Computed values

Tb5CuBi3 in P-62m was studied in r2SCAN+rVV10, where its average Bader charge of Tb equals 1.24 e, its average Bader charge of Cu equals -1.17 e and its average Bader charge of Bi equals -1.68 e.

Within r2SCAN meta-GGA, Y6Rh5Ir in Cmmm is found to have an average Bader charge of Y of 1.63 e, an average Bader charge of Rh of -1.56 e and an average Bader charge of Ir of -1.98 e.

Within r2SCAN+rVV10, BaSr3Ni2 in C2/m is found to have an average Bader charge of Ba of 0.68 e, an average Bader charge of Sr of 0.65 e and an average Bader charge of Ni of -1.32 e.

Within r2SCAN+rVV10, HgIn3Br3 in R-3 is found to have an average Bader charge of Hg of -0.17 e, an average Bader charge of In of 0.73 e and an average Bader charge of Br of -0.67 e.

V5Ga2Si in I4/mcm was studied in r2SCAN meta-GGA, where its average Bader charge of V equals 0.67 e, its average Bader charge of Ga equals -0.95 e and its average Bader charge of Si equals -1.46 e.

Within r2SCAN+rVV10, ZnHSe in C2/m is found to have an average Bader charge of Zn of 0.81 e, an average Bader charge of H of -0.01 e and an average Bader charge of Se of -0.80 e.

Within r2SCAN meta-GGA, BaZnSn in P63/mmc is found to have an average Bader charge of Ba of 1.28 e, an average Bader charge of Zn of -0.22 e and an average Bader charge of Sn of -1.06 e.

Within r2SCAN+U, MnPuO4(OH)2 in Cm is found to have an average Bader charge of Mn of 1.91 e, an average Bader charge of Pu of 2.84 e, an average Bader charge of O of -1.00 e and an average Bader charge of H of 0.64 e.

Within r2SCAN meta-GGA, TiPd6Au in P4/mmm is found to have an average Bader charge of Ti of 1.61 e, an average Bader charge of Pd of -0.24 e and an average Bader charge of Au of -0.20 e.

Within r2SCAN meta-GGA, Li2PbBeO4 in I-4 is found to have an average Bader charge of Li of 0.89 e, an average Bader charge of Pb of 1.91 e, an average Bader charge of Be of 1.76 e and an average Bader charge of O of -1.36 e.

Within r2SCAN meta-GGA, CrPt9Sn2 in P4/mmm is found to have an average Bader charge of Cr of 1.19 e, an average Bader charge of Pt of -0.41 e and an average Bader charge of Sn of 1.24 e.

GaP3O9 (gallium metaphosphate) in P21/c was studied in r2SCAN meta-GGA, where its average Bader charge of Ga equals 2.17 e, its average Bader charge of P equals 3.90 e and its average Bader charge of O equals -1.54 e.

Ra2CeRuO6 in Fm-3m was studied in r2SCAN meta-GGA, where its average Bader charge of Ra equals 1.62 e, its average Bader charge of Ce equals 2.24 e, its average Bader charge of Ru equals 1.88 e and its average Bader charge of O equals -1.23 e.

Within r2SCAN meta-GGA, GaNbF6 in P312 is found to have an average Bader charge of Ga of 0.97 e, an average Bader charge of Nb of 3.16 e and an average Bader charge of F of -0.69 e.

Within r2SCAN meta-GGA, Sc2NiSe in Cmcm is found to have an average Bader charge of Sc of 1.55 e, an average Bader charge of Ni of -1.65 e and an average Bader charge of Se of -1.45 e.

Within r2SCAN meta-GGA, Y2Ni3Al9 in C2/c is found to have an average Bader charge of Y of 1.40 e, an average Bader charge of Ni of -3.00 e and an average Bader charge of Al of 0.69 e.

KRaAsS4 in P21/m was studied in r2SCAN+rVV10, where its average Bader charge of K equals 0.85 e, its average Bader charge of Ra equals 1.55 e, its average Bader charge of As equals 1.18 e and its average Bader charge of S equals -0.90 e.

Within r2SCAN+U, CaCr(PO4)2 in C2/m is found to have an average Bader charge of Ca of 1.70 e, an average Bader charge of Cr of 2.17 e, an average Bader charge of P of 3.88 e and an average Bader charge of O of -1.45 e.

Within r2SCAN meta-GGA, CaPd3Bi in Imma is found to have an average Bader charge of Ca of 1.41 e, an average Bader charge of Pd of -0.47 e and an average Bader charge of Bi of 0.01 e.

K4Au2SbP in Amm2 was studied in r2SCAN+rVV10, where its average Bader charge of K equals 0.76 e, its average Bader charge of Au equals -0.61 e, its average Bader charge of Sb equals -0.85 e and its average Bader charge of P equals -0.95 e.

NaCaRh4Ge4 in P4/mmm was studied in r2SCAN meta-GGA, where its average Bader charge of Na equals 0.83 e, its average Bader charge of Ca equals 1.44 e, its average Bader charge of Rh equals -0.58 e and its average Bader charge of Ge equals 0.02 e.

VRh3In2 in P4/mmm was studied in r2SCAN meta-GGA, where its average Bader charge of V equals 1.21 e, its average Bader charge of Rh equals -0.81 e and its average Bader charge of In equals 0.62 e.

KHI in R3m was studied in r2SCAN+rVV10, where its average Bader charge of K equals 0.83 e, its average Bader charge of H equals -0.02 e and its average Bader charge of I equals -0.81 e.

Within r2SCAN meta-GGA, ScAu3Al in C2/m is found to have an average Bader charge of Sc of 1.67 e, an average Bader charge of Au of -1.09 e and an average Bader charge of Al of 1.61 e.